Calculated properties

## Ba2GaGeN (P21/m)
r²SCAN+rVV10 results
E_form: -0.79 eV atom⁻¹

## intermetallic ThNiCu₂ (112̄0) (R3̄m), NSP calculation
r2SCAN results
E_surf: 1.51 J/m²

## silver magnesium tin selenide Ag₂MgSnSe₄ (I4̄)
HSE06 results
calculated minimum direct band gap: 1.31 eV
calculated Eg (with SOC): 1.25 eV

## Mn₂Fe₆GeAs₇ (Pm)
r2SCAN results
E_form: -0.13 eV atom⁻¹

## intermetallic Ni₆HgIn (101̄0) (P6̄m2)
RPBE results
remark: relaxed again to a volume 8% larger than its try's
energy of hydrogen adsorption with the revised Perdew–Burke–Ernzerhof (RPBE) functional: -0.46 eV
DFT-RPBE OH adsorption energy: 0.24 eV
E_ads(H) − E_ads(OH) (RPBE): -0.70 eV

## KNa₂Ba₂H₅Br₂ (I4/mmm)
r2SCAN results
E_form: -0.96 eV atom⁻¹

## monoclinic LaTaO4 (P21/c), (10-2) surface
r2SCAN results
E_surf: 1.01 J/m²

## MgCoGa (P4/nmm)
r2SCAN results
E_form: -0.02 eV atom⁻¹

## BaCaF4 (I41/amd), element: F, temperature: 800, vacancies: 0
PET-MAD corrected by r²SCAN+U, by classical dynamics results
remark: from a line fitted to a curved Arrhenius plot
Arrhenius barrier E_act for F diffusion in the ideal crystal, by MD with a DFT-corrected force field: 0.35 eV

## yttrium zirconium carbide Y₂ZrC₂ (P3̄m1)
r²SCAN+rVV10 results
mean atomic volume: 18.6 Å^3/atom

## calcium lead sulfide Ca₃PbS₄ (C2/m)
r2SCAN results
total magnetic moment per atom: 0.00 μ_B/atom

## ordered W₀.₅Mo₀.₅O₃ (R3)
r2SCAN results
mass per unit volume: 5.79 g cm⁻³
energy relative to competing phases: 19 meV atom⁻¹
cohesion energy: 6.00 eV atom⁻¹

## Ni2Ga2Ge (P3m1)
r2SCAN results
mean atomic volume: 13.7 Å^3/atom

## Ac₂AlTiO₅N (I4mm)
HSE06 results
calculated minimum direct band gap: 3.95 eV
calculated Eg (with SOC): 3.90 eV
mass per unit volume: 8.54 g cm⁻³
energy relative to competing phases: 16 meV atom⁻¹

## Ba3Sr3CuSb2 (P-62m)
revTPSS results
total magnetic moment per atom: 0.00 μ_B/atom

## Ir5Al8 (Pm-3m)
r2SCAN results
shear modulus: 76 GPa
Young's modulus E: 200 GPa

## ZnSBr₂ (C2)
r2SCAN results
mass per unit volume: 3.40 g cm⁻³
energy relative to competing phases: 16 meV atom⁻¹
cohesion energy: 2.53 eV atom⁻¹

## CaTiTeO6 (P312)
r2SCAN results
mass per unit volume: 4.48 g cm⁻³
energy relative to competing phases: -26 meV atom⁻¹
cohesion energy: 5.34 eV atom⁻¹

## cesium scandium telluride CsSc₁₆Te₂₀ (C2/m)
r²SCAN+rVV10 results
mass per unit volume: 5.38 g cm⁻³
energy relative to competing phases: 12 meV atom⁻¹
cohesion energy: 4.63 eV atom⁻¹
total DOS at the Fermi energy: 0.42 per eV per atom

## Zr2Se3S3 (Pm)
r2SCAN results
mean atomic volume: 23.1 Å^3/atom

## tungsten technetium silicide W₇Tc₂Si (P4/mmm)
r2SCAN results
bulk modulus K: 312 GPa

## Zr3TaN2 (Cmcm), (201) surface
r2SCAN results
electron work function: 3.07 eV

## intermetallic ErNi₄Ir (P6/mmm)
r2SCAN results
bulk modulus K: 182 GPa

## intermetallic La₂Co₅Ga₂ (R3̄m)
r2SCAN results
mass per unit volume: 8.18 g cm⁻³
energy relative to competing phases: 169 meV atom⁻¹
cohesion energy: 4.27 eV atom⁻¹
total DOS at the Fermi energy: 0.55 per eV per atom